formula & symmetry & case & functional & remark & result \\
\hline
tetragonal SnSi₃ (tin silicide) & P-4m2, #115 & neutral interstitial Si, supercell of 32 atoms & GGA-PBEsol & doubtful: the moment doesn't fit the electron count, so bands are partly filled on this k-mesh & net spin magnetic moment per cell 0.672 μB; maximum atom-resolved spin moment 0.050 μB \\
orthorhombic HfTiN (hafnium titanium nitride) & Cmmm, #65 & (010) surface, 14.9 Å thick layer & GGA-PBEsol & - & mean density of states in a window of roughly ±0.2 eV centred on EF 0.759 states/eV per atom \\
HfTiSe4 & Pc & - & r²SCAN & - & lattice constant a 6.322 Å; lattice parameter b 6.517 Å; c lattice constant 6.562 Å \\
orthorhombic ZrTi₄N₅ (zirconium titanium nitride) & Immm, #71 & (001) surface, 22.7 Å thick layer & r²SCAN & - & mean density of states in a window of roughly ±0.2 eV centred on EF 0.422 states/eV per atom \\